First-principles data

When orthorhombic O2Zr [Pbca] is calculated with r²SCAN, the nearest neighbours (Zr–O) is 2.04 Å. When rhombohedral Ca3O6Pu [R-3] is calculated with r2SCAN+U, the nearest neighbours (Pu–O) is 2.06 Å and the nearest neighbours (Ca–O) is 2.30 Å. We ran r²SCAN on orthorhombic AlCr5 [Cmmm] and found that its nearest neighbours (Cr–Cr) is 2.56 Å and its nearest neighbours (Cr–Al) is 2.59 Å. When LiCdInCl6 [P-31c] is calculated with r²SCAN, the nearest neighbours (In–Cl) is 2.53 Å, the nearest neighbours (Li–Cl) is 2.54 Å and the nearest neighbours (Cd–Cl) is 2.66 Å. We ran r²SCAN on Ra2Cd(PO4)(P2O7) [Imm2] and found that its nearest neighbours (P–O) is 1.50 Å, its nearest neighbours (Cd–O) is 2.26 Å and its nearest neighbours (Ra–O) is 2.87 Å. When La4CrGa12 [Im-3m] is calculated with r²SCAN, the nearest neighbours (Cr–Ga) is 2.77 Å, the nearest neighbours (Ga–Ga) is 2.81 Å and the nearest neighbours (La–Ga) is 3.17 Å. When Li2LaInO4 [I-42m] is calculated with r²SCAN, the nearest neighbours (Li–O) is 2.00 Å, the nearest neighbours (In–O) is 2.07 Å and the nearest neighbours (La–O) is 2.39 Å. When Na2FeO3 [P-1] is calculated with r2SCAN+U, the nearest neighbours (Fe–O) is 1.84 Å and the nearest neighbours (Na–O) is 2.20 Å. When tetragonal Pt4SbSr2Zn3 [P-4m2] is calculated with r²SCAN, the nearest neighbours (Pt–Zn) is 2.52 Å, the nearest neighbours (Pt–Sb) is 2.62 Å and the nearest neighbours (Sr–Pt) is 3.31 Å. We ran r2SCAN+rVV10 on trigonal Cl2K2O2 [P-3m1] and found that its nearest neighbours (O–O) is 1.21 Å and its nearest neighbours (K–Cl) is 3.08 Å. We ran r²SCAN on monoclinic Ag2F6GaK [P2_1/c] and found that its nearest neighbours (Ga–F) is 1.88 Å, its nearest neighbours (Ag–F) is 2.39 Å and its nearest neighbours (K–F) is 2.50 Å. When Na2Ni(NH3)2(NH2)4 [I4/m] is calculated with r2SCAN+rVV10, the nearest neighbours (N–H) is 1.02 Å, the nearest neighbours (Ni–N) is 1.91 Å and the nearest neighbours (Na–N) is 2.43 Å. We ran r²SCAN on Mg3Zn3Ga [C2/m] and found that its nearest neighbours (Zn–Zn) is 2.54 Å, its nearest neighbours (Zn–Ga) is 2.57 Å, its nearest neighbours (Mg–Ga) is 2.77 Å and its nearest neighbours (Mg–Zn) is 2.77 Å. When monoclinic Ca4Ga5Zn3 [Pm] is calculated with r²SCAN, the nearest neighbours (Zn–Ga) is 2.56 Å, the nearest neighbours (Ga–Ga) is 2.62 Å, the nearest neighbours (Ca–Zn) is 3.06 Å and the nearest neighbours (Ca–Ga) is 3.07 Å. We ran r²SCAN on orthorhombic Cu6InZn6 [Immm] and found that its nearest neighbours (Cu–Cu) is 2.46 Å, its nearest neighbours (Cu–Zn) is 2.48 Å, its nearest neighbours (Zn–Zn) is 2.57 Å and its nearest neighbours (Zn–In) is 2.89 Å. When monoclinic Cd2CuNpO6 [C2/m] is calculated with r²SCAN, the nearest neighbours (Cu–O) is 1.94 Å, the nearest neighbours (Np–O) is 1.94 Å and the nearest neighbours (Cd–O) is 2.16 Å. When Y4Ni3Sn [Pmm2] is calculated with r²SCAN, the nearest neighbours (Ni–Ni) is 2.47 Å, the nearest neighbours (Ni–Sn) is 2.67 Å and the nearest neighbours (Y–Ni) is 2.79 Å. When monoclinic Cu2In3Y2 [C2/m] is calculated with r²SCAN, the nearest neighbours (Cu–In) is 2.64 Å and the nearest neighbours (Y–Cu) is 3.03 Å. When trigonal Cl6CsFeMn [P312] is calculated with r2SCAN+U+rVV10, the nearest neighbours (Fe–Cl) is 2.40 Å, the nearest neighbours (Mn–Cl) is 2.52 Å and the nearest neighbours (Cs–Cl) is 3.42 Å. When tetragonal In4La5Y [P4/mmm] is calculated with r²SCAN, the nearest neighbours (La–In) is 3.39 Å and the nearest neighbours (La–Y) is 3.70 Å. We ran r²SCAN on monoclinic Br4CuLi2 [C2/m] and found that its nearest neighbours (Cu–Br) is 2.45 Å and its nearest neighbours (Li–Br) is 2.65 Å. We ran r2SCAN+rVV10 on triclinic AgI3P [P-1] and found that its nearest neighbours (P–P) is 2.25 Å, its nearest neighbours (P–I) is 2.46 Å and its nearest neighbours (Ag–I) is 2.81 Å. When rhombohedral CaO3Sb [R3] is calculated with r²SCAN, the nearest neighbours (Sb–O) is 1.98 Å and the nearest neighbours (Ca–O) is 2.22 Å. We ran r²SCAN on tetragonal Co2Ge2PdPt [P4mm] and found that its nearest neighbours (Co–Ge) is 2.39 Å, its nearest neighbours (Pd–Ge) is 2.44 Å and its nearest neighbours (Pt–Ge) is 2.47 Å. When monoclinic BPd4 [C2/c] is calculated with r²SCAN, the nearest neighbours (Pd–B) is 2.03 Å. We ran r²SCAN on hexagonal AlB6Nb2 [P6/mmm] and found that its nearest neighbours (B–B) is 1.75 Å, its nearest neighbours (Al–B) is 2.38 Å and its nearest neighbours (Nb–B) is 2.43 Å. When orthorhombic S2SnSr [Pmn2_1] is calculated with r2SCAN+rVV10, the nearest neighbours (Sn–S) is 2.73 Å and the nearest neighbours (Sr–S) is 2.96 Å. When orthorhombic BiPd3Se [Imma] is calculated with r²SCAN, the nearest neighbours (Pd–Se) is 2.50 Å and the nearest neighbours (Pd–Bi) is 2.74 Å. We ran r²SCAN on Heusler AlPd2Zr [Fm-3m] and found that its nearest neighbours (Pd–Al) is 2.78 Å and its nearest neighbours (Pd–Zr) is 2.78 Å. We ran r²SCAN on La2Pt4Al3Ge [P-4m2] and found that its nearest neighbours (Pt–Al) is 2.51 Å, its nearest neighbours (Pt–Ge) is 2.55 Å and its nearest neighbours (La–Pt) is 3.32 Å. When roterbärite (BiCuPdSe3) is calculated with r²SCAN, the nearest neighbours (Cu–Se) is 2.38 Å, the nearest neighbours (Pd–Se) is 2.46 Å and the nearest neighbours (Bi–Se) is 2.77 Å. We ran r2SCAN+U+rVV10 on Cu3(SeO3)2I2 [C2/m] and found that its nearest neighbours (Se–O) is 1.67 Å, its nearest neighbours (Cu–O) is 1.92 Å and its nearest neighbours (Cu–I) is 2.57 Å.